Computed values

LaMnAs(1 0 0) in P4/nmm, t_film = 4.0 Å by GGA-PBEsol → workfunction 2.85 eV
calcium diazenide(1 0 0) in I4/mmm, t_film = 7.1 Å by PBE+D4 → workfunction 2.50 eV
Fe2Co(0 1 0) in Fmmm, t_film = 9.9 Å by GGA-PBEsol → workfunction 5.00 eV
WMn2B4 in Immm, (010) surface, 7.7 Å film by r²SCAN → workfunction 5.04 eV
LiRuIn2(1 1 0) in Fm-3m, t_film = 11.4 Å by GGA-PBE → workfunction 4.16 eV
hcp Ni in P63/mmc, (0001) surface, 8.2 Å film by DFT-LDA → workfunction 5.54 eV; vs measured: Ni (Fm-3m): work function 5 eV (approximate, surface before oxidation)
RuPt4(0 0 1) in Immm, t_film = 13.8 Å by GGA-PBEsol → workfunction 5.02 eV
carbon, sheet, with +2% equibiaxial strain applied in the sheet plane by GGA-PBEsol (remark: doubtful) → workfunction 4.46 eV
Ni3Al4(0 0 1) in C2/m, t_film = 13.6 Å by GGA-PBE → workfunction 4.38 eV
cupric oxide, (101) film, ≈8-Å-thick layer by HSE (remark: doubtful: this k-mesh is coarse for a metal) → workfunction 5.75 eV
CrNb2CN2(0 1 0) in Imm2, t_film = 6.5 Å by GGA-PBEsol → workfunction 3.61 eV
AgCuO4(1 1 0) in Imma, t_film = 6.1 Å by GGA-PBEsol → workfunction 6.93 eV